Simulation summary

formula  space group  system  functional  remark  DOS within ~0.4 eV of E<sub>F</sub> [states/eV per atom]
TaW<sub>7</sub>N<sub>8</sub>  Pm  neutral V<sub>W</sub> (site 2 of 7), 32-atom host supercell  PBEsol  -  0.392
In<sub>2</sub>AsN  P4/mmm  -  PBEsol  doubtful  0.384